At the r²SCAN on HSE06 geometries level, the (P_C + Ti_Si) complex in 4H-silicon carbide in P63mc (4H polytype, charge 0, spin 1/2, on the quasi-cubic site of C and the quasi-cubic site of Si, about Cs symmetry, nucleus: C with 3 Si at 1.83 to 1.86 Å and 1 Ti at 1.97 Å, 1.97 Å from the atom with the most spin) (remark: not fully relaxed; in a test radical the isotropic part was over 25% off the all-electron value) shows an isotropic ¹³C hyperfine coupling a of -9.97 MHz and an axial ¹³C hyperfine coupling b (A∥ = a + 2b) of 0.56 MHz.